Simulation summary

PtSn2S5Se (P3m1); DFT (LDA) (remark: doubtful: it includes the strain energy of another functional's geometry); ΔEf: -0.47 eV/atom